{"formula": "WMo2Se4S2", "sg": "No. 156", "xc": "r²SCAN+D4", "electron effective mass [m_e]": 0.80}